Calculated properties

compound	space group	functional	optical dielectric constant (real part, 633 nm)	imaginary permittivity ε″ at 633 nm
Nb1 Ni3 Si2	C2/m	r2SCAN	4.5	21
Ga6 Rh1 Sr2	P-3m1	r2SCAN	-12	19
SrNi2Ir3	P6/mmm	r2SCAN	-8.2	30
Hf2 Ru1 Tc1	Fm-3m	r2SCAN	18	16
Ag2 Mg3 Sn1	P4/mmm	r2SCAN	-28	15
Hf1 Mo2 Nb6	C2/m	r2SCAN	-3.1	23
Au5 Ga1 Mg2	I4/mmm	r2SCAN	-22	12
B2 Co1 N2 Rh1 Y2	P-4m2	r2SCAN	1.4	10
Ba1 Ga2 In1 Sn1	Imm2	r2SCAN	1.5	28
Hf2 Ni2 Si3	Cmcm	r2SCAN	4.3	24
Ge1 Rh1 Tb1	Pnma	r2SCAN	6.2	15
Au3 Ca3 Ga2	Cmcm	r2SCAN	-8.2	16
In3 Se4 Sn1	I4/mmm	r2SCAN+rVV10	3.5	6.9
Hg1 Na4 Tl3	P-4m2	r2SCAN	-17	31
Cr1 Fe1	P4/nmm	r2SCAN	3.5	30
Al4 Sc1 W2	I4/mmm	r2SCAN	0.85	19
B4 Os1 Tm1	Pbam	r2SCAN	9.1	11
Pt1 Rh1 V1	Cmcm	r2SCAN	5.8	45
In1 Pd5 Te1	P4/mmm	r2SCAN	-12	22
Au1 Pt1 Sb2 Sr1	P2_1/m	r2SCAN	-0.02	12
La1 Zn4 Zr1	P6/mmm	r2SCAN	1.3	17
Co2 Ta1 Ti3	P4/mmm	r2SCAN	3.3	22
ordered YIn0.75Ga0.25	P4/mmm	r2SCAN	-3.0	27
Sc4Te3Se	Cmmm	r2SCAN	-0.66	5.2
Ca1 Ni2 Si1	Pmmn	r2SCAN	-1.1	16
Ba1 Ge1 In1 Pd2	P4/nmm	r2SCAN	-6.9	12
LaAuIn2	I4/mmm	r2SCAN	-14	14
Ti5InSb2	I4/mcm	r2SCAN	1.2	15
Cu1 Ga1 Hf1	P6_3mc	r2SCAN	-0.65	20
ZrIr3Al2	P4/mmm	r2SCAN	11	14
C3 La2 Mo1 W1	Cm	r2SCAN	-0.59	14
Al1 Cu1 La1 Zn2	Imm2	r2SCAN	-1.5	16